Calculated properties

orthorhombic LaZn2 intermetallic (Imma), relaxed using the r2SCAN functional, a the shortest axis and b the longest by DFT (PBEsol) => Sharvin conductance per unit area through the (001) plane 0.483 ×10¹⁵ S/m², Sharvin conductance per unit area through the (100) plane 0.525 ×10¹⁵ S/m², Sharvin conductance per unit area through the (010) plane 0.540 ×10¹⁵ S/m², Sharvin conductance per unit area through the (110) plane 0.558 ×10¹⁵ S/m², Sharvin conductance per unit area through the (101) plane 0.516 ×10¹⁵ S/m², Sharvin conductance per unit area through the (011) plane 0.520 ×10¹⁵ S/m²
Ni3InN (Pm-3m), r2SCAN structure by r²SCAN with spin–orbit coupling => Sharvin conductance per unit area through the (001) plane 0.344 ×10¹⁵ S/m², Sharvin conductance per unit area through the (110) plane 0.357 ×10¹⁵ S/m², Sharvin conductance per unit area through the (111) plane 0.369 ×10¹⁵ S/m²
hexagonal rhodium tin boride (Rh6Sn4B) (P63/mmc), structure optimized with r2SCAN by hybrid DFT (HSE06) => Sharvin conductance per unit area through the (0001) plane 0.298 ×10¹⁵ S/m², Sharvin conductance per unit area through the (10-10) plane 0.173 ×10¹⁵ S/m², Sharvin conductance per unit area through the (11-20) plane 0.173 ×10¹⁵ S/m², Sharvin conductance per unit area through the (10-11) plane 0.186 ×10¹⁵ S/m²
trigonal Ba7Al13 intermetallic (P-3m1), structure optimized with r2SCAN by r²SCAN with spin–orbit coupling => Sharvin conductance per unit area through the (0001) plane 0.108 ×10¹⁵ S/m², Sharvin conductance per unit area through the (10-10) plane 0.267 ×10¹⁵ S/m², Sharvin conductance per unit area through the (11-20) plane 0.263 ×10¹⁵ S/m², Sharvin conductance per unit area through the (10-11) plane 0.262 ×10¹⁵ S/m²
t-PtBi2, structure optimized with r2SCAN by DFT (r2SCAN) (remark: without dispersion, so weakly bound layers or chains may lie too far apart) => Sharvin conductance per unit area through the (0001) plane 0.271 ×10¹⁵ S/m², Sharvin conductance per unit area through the (10-10) plane 0.232 ×10¹⁵ S/m², Sharvin conductance per unit area through the (11-20) plane 0.238 ×10¹⁵ S/m², Sharvin conductance per unit area through the (10-11) plane 0.266 ×10¹⁵ S/m²
YCu2Si2 (I4/mmm) by hybrid DFT (HSE06) (remark: not checked against measurements) => Sharvin conductance per unit area through the (001) plane 0.460 ×10¹⁵ S/m², Sharvin conductance per unit area through the (100) plane 0.452 ×10¹⁵ S/m², Sharvin conductance per unit area through the (110) plane 0.426 ×10¹⁵ S/m², Sharvin conductance per unit area through the (101) plane 0.457 ×10¹⁵ S/m², Sharvin conductance per unit area through the (111) plane 0.433 ×10¹⁵ S/m², mean ballistic G/A, averaged over all planes 0.455 ×10¹⁵ S/m²
orthorhombic lutetium nickel carbide (Lu4Ni13C4) (Cmmm), structure optimized with r2SCAN, axes chosen so that b > a > c by hybrid DFT (HSE06) => Sharvin conductance per unit area through the (001) plane 0.230 ×10¹⁵ S/m², Sharvin conductance per unit area through the (100) plane 0.290 ×10¹⁵ S/m², Sharvin conductance per unit area through the (010) plane 0.250 ×10¹⁵ S/m², Sharvin conductance per unit area through the (110) plane 0.301 ×10¹⁵ S/m², Sharvin conductance per unit area through the (101) plane 0.242 ×10¹⁵ S/m², Sharvin conductance per unit area through the (011) plane 0.242 ×10¹⁵ S/m²
orthorhombic yttrium osmium boride (YOsB2) (Pnma), DFT-r2SCAN optimised structure, b0 < a0 < c0 by r²SCAN with spin–orbit coupling => Sharvin conductance per unit area through the (111) plane 0.152 ×10¹⁵ S/m²
theta-CuGa2 by RPBE (remark: not checked against measurements) => Sharvin conductance per unit area through the (001) plane 0.683 ×10¹⁵ S/m², Sharvin conductance per unit area through the (100) plane 0.780 ×10¹⁵ S/m², Sharvin conductance per unit area through the (110) plane 0.812 ×10¹⁵ S/m², Sharvin conductance per unit area through the (101) plane 0.774 ×10¹⁵ S/m², Sharvin conductance per unit area through the (111) plane 0.816 ×10¹⁵ S/m², mean ballistic G/A, averaged over all planes 0.777 ×10¹⁵ S/m²
orthorhombic lithium rhodium boride (Li2Rh3B2) (Pbam), structure optimized with r2SCAN, axes chosen so that b > a > c by hybrid DFT (HSE06) => Sharvin conductance per unit area through the (001) plane 0.385 ×10¹⁵ S/m², Sharvin conductance per unit area through the (100) plane 0.298 ×10¹⁵ S/m², Sharvin conductance per unit area through the (010) plane 0.259 ×10¹⁵ S/m², Sharvin conductance per unit area through the (110) plane 0.287 ×10¹⁵ S/m², Sharvin conductance per unit area through the (101) plane 0.362 ×10¹⁵ S/m², Sharvin conductance per unit area through the (011) plane 0.372 ×10¹⁵ S/m²
tetragonal calcium cobalt silicide (CaCo2Si2) (I4/mmm), structure optimized with r2SCAN by DFT (r2SCAN) => Sharvin conductance per unit area through the (001) plane 0.543 ×10¹⁵ S/m², Sharvin conductance per unit area through the (100) plane 0.425 ×10¹⁵ S/m², Sharvin conductance per unit area through the (110) plane 0.416 ×10¹⁵ S/m², Sharvin conductance per unit area through the (101) plane 0.449 ×10¹⁵ S/m², Sharvin conductance per unit area through the (111) plane 0.424 ×10¹⁵ S/m²
cubic Li2Ca intermetallic (Fd-3m), structure optimized with r2SCAN by hybrid DFT (HSE06) => Sharvin conductance per unit area through the (001) plane 0.697 ×10¹⁵ S/m², Sharvin conductance per unit area through the (110) plane 0.698 ×10¹⁵ S/m², Sharvin conductance per unit area through the (111) plane 0.685 ×10¹⁵ S/m²